intermediate of the gas-phase ligand exchange NbF5 + Al(N(CH3)2)3 → Nb(N(CH3)2)F4 + Al(N(CH3)2)2F, S = 0, new bonds formed and old bonds not yet broken / ωB97X-D3(BJ) / r_Al–F (bond formed during the reaction) 1.81 Å / Al-F Mayer bond order (bond formed by the reaction) 0.59
product complex for the gas-phase ligand-exchange reaction MoF6 + Al(CH3)2Cl → MoClF5 + Al(CH3)2F, singlet spin state / ωB97X-D3(BJ) / r_Al–F (bond formed during the reaction) 1.83 Å / Al-F Mayer bond order (bond formed by the reaction) 0.53
gaseous AlF2Br⁻, doublet, anion of: bromodifluoroaluminium / ωB97X-D3(BJ) / distance from the aluminum centre to a ligand fluorine atom 1.701 Å / aluminum–bromine distance 2.388 Å / θ_Br-Al-F 107 ° / F-Al-F bond angle 109 °
association complex formed by AlF3 and AlH(CH3)2 in the gas phase before they exchange ligands to yield AlHF2 and Al(CH3)2F, singlet spin state / ωB97X-D3(BJ) / r_Al–F (bond formed during the reaction) 1.84 Å / Al-F Mayer bond order (bond formed by the reaction) 0.54
an intermediate of the gas-phase ligand exchange MoF6 + AlH3 → MoHF5 + AlH2F, singlet, with both the old and the new bonds / ωB97X-D3(BJ) / r_Al–F (bond formed during the reaction) 1.75 Å / Al-F Mayer bond order (bond formed by the reaction) 0.70
product complex for the gas-phase ligand-exchange reaction TiF4 + AlH(CH3)2 → TiHF3 + Al(CH3)2F, singlet spin state / ωB97X-D3(BJ) / r_Al–F (bond formed during the reaction) 1.82 Å / Al-F Mayer bond order (bond formed by the reaction) 0.57
the product complex of the gas-phase ligand exchange RhF6 + Al(CH3)2Cl → RhClF5 + Al(CH3)2F, quartet / ωB97X-D3(BJ) / r_Al–F (bond formed during the reaction) 1.66 Å / Al-F Mayer bond order (bond formed by the reaction) 1.10
gaseous AlFBr2⁻, doublet, anion of: dibromofluoroaluminium / ωB97X-D3(BJ) / aluminum–fluorine distance 1.695 Å / distance from the aluminum centre to a ligand bromine atom 2.370 Å / Br-Al-Br bond angle 107 ° / θ_Br-Al-F 107 °
an intermediate of the gas-phase ligand exchange RhF6 + AlCl3 → RhClF5 + AlCl2F, quartet, whose only reacting bonds are the old Rh-F and the new Al-F / ωB97X-D3(BJ) / r_Al–F (bond formed during the reaction) 1.74 Å / Al-F Mayer bond order (bond formed by the reaction) 0.80
the transition state of the gas-phase ligand exchange WF6 + Al(N(CH3)2)3 → W(N(CH3)2)F5 + Al(N(CH3)2)2F, singlet path, step 1 of 2 / ωB97X-D3(BJ) / r_Al–F (bond formed during the reaction) 2.18 Å / Al-F Mayer bond order (bond formed by the reaction) 0.21
association complex formed by MoOF4 and Al(CH3)3 in the gas phase before they exchange ligands to yield MoO(CH3)F3 and Al(CH3)2F, singlet spin state / ωB97X-D3(BJ) / r_Al–F (bond formed during the reaction) 2.15 Å / Al-F Mayer bond order (bond formed by the reaction) 0.17
association complex formed by RhF6 and AlCl3 in the gas phase before they exchange ligands to yield RhClF5 and AlCl2F, quartet electronic state / ωB97X-D3(BJ) / r_Al–F (bond formed during the reaction) 1.81 Å / Al-F Mayer bond order (bond formed by the reaction) 0.61